First-principles data

HfTi2Te6 (space group P-31m), 2D form, 2-layer-thick film; HISS; calculated band gap 0.00 eV